With HSE06 on r2SCAN geometries, we obtain for a Ga atom (bonded to 4 O; 3.84 Å from the defect) at an O vacancy holding one H (charge +1; as H on metal; the missing O was bonded to 1 Ga and 2 Zn; nearest metals Zn at 1.8 Å, Zn at 2.6 Å, Ga at 3.5 Å, Zn at 3.6 Å and Zn at 3.6 Å) in amorphous InGaZnO4 (remark: such values missed their lab check; a learned potential made the glass; includes a lasting rearrangement of the glass) a ⁷¹Ga quadrupolar coupling constant C_Q of -16.3 MHz.